First-principles data

* Ni3Sn2Bi2 in Cm: DFT-PBE lowest q = 0 optical phonon frequency ν<sub>opt</sub> (minus sign if imaginary) 73.54 1/cm
* Ga<sub>4</sub>As<sub>3</sub>P in P-43m, No. 215, with the lattice vectors of In<sub>4</sub>As<sub>3</sub>P: PET-OMat-S+D3(BJ) (machine-learned potential) lowest q = 0 optical phonon frequency ν<sub>opt</sub> (minus sign if imaginary) 81.34 1/cm
* Fe2PCl in P-4m2: PET-OMat-S (machine-learned potential) lowest q = 0 optical phonon frequency ν<sub>opt</sub> (minus sign if imaginary) 101.9 1/cm
* TeMoSe<sub>6</sub> in Pmm2, No. 25: PET-MAD-S 1.6 (machine-learned potential) lowest q = 0 optical phonon frequency ν<sub>opt</sub> (minus sign if imaginary) -101.1 1/cm
* ZrPtCo<sub>5</sub>Ge<sub>6</sub> in Cmm2, No. 35: PET-OMat-S (machine-learned potential) lowest q = 0 optical phonon frequency ν<sub>opt</sub> (minus sign if imaginary) -105.9 1/cm
* Bi2SSeTe, sheet, -1.5% biaxial strain in its plane: DFT-PBEsol lowest q = 0 optical phonon frequency ν<sub>opt</sub> (minus sign if imaginary) 43.38 1/cm
* Hf<sub>2</sub>ZrCrN<sub>4</sub> in Pmm2, No. 25: MACE-MPA-0 (machine-learned potential) lowest q = 0 optical phonon frequency ν<sub>opt</sub> (minus sign if imaginary) 85.41 1/cm
* PbO in Pmn2<sub>1</sub>, No. 31: rev-vdW-DF2 lowest q = 0 optical phonon frequency ν<sub>opt</sub> (minus sign if imaginary) 51.37 1/cm